Q: What does optB86b-vdW on r2SCAN geometries give for lithium impurity atoms dissolved in IrSi (iridium monosilicide) (space group No. 62) (rich limits from the elemental reference phases or the onset of spontaneous vacancy formation, neglecting secondary compound phases) (remark: the same calculation in r2SCAN missed its lab check)?
A: The Q (V_Si mechanism, equilibrium, Ir-rich, from the most stable site) is 3.01 eV and the Q (V_Si mechanism, equilibrium, Si-rich, from the most stable site) is 6.89 eV.

Task: estimate the RPBE on r2SCAN geometries result for gold impurity atoms dissolved in RhSi (rhodium silicide) (space group No. 62) (rich limits from the elemental reference phases or the onset of spontaneous vacancy formation, neglecting secondary compound phases) (remark: the same calculation in r2SCAN missed its lab check).
Answer: Q (V_Si mechanism, equilibrium, Rh-rich, from the most stable site) 1.47 eV and Q (V_Si mechanism, equilibrium, Si-rich, from the most stable site) 6.06 eV